AsSeCl, sheet by HSEsol (remark: doubtful) -> electron affinity 4.0 eV
trigonal magnesium beryllium selenide (MgBeSe₂) (space group #156), (112̄0) face, 11.6 Å film by LDA -> electron affinity 3.2 eV
InSbSe₃, sheet by r2SCAN+D4 (remark: doubtful) -> electron affinity 4.5 eV
cesium bismuth fluoride (CsBi₂F₇), (100) film, about 7 Å thick (on the ordered crystal's own axes), with H for the outermost F by r2SCAN -> electron affinity 2.7 eV